{"compound": "RbCuH2", "space_group": "C2/c", "system": "temperature: 600, doping: 21", "method": "DFT-r2SCAN", "n-type Fermi surface complexity factor N_v*K* (10²¹ cm⁻³, 600 K)": 1.5, "peak σS² along the most favorable axis relative to σS² along the least favorable axis at equal n-type doping (600 K)": 2.7, "N_v*K* at 600 K for a hole density of 10²¹ cm⁻³": 2.9, "thermoelectric power factor (PF) anisotropy ratio, best/worst axis, with hole doping optimised for the best axis (T = 600 K)": 34.2}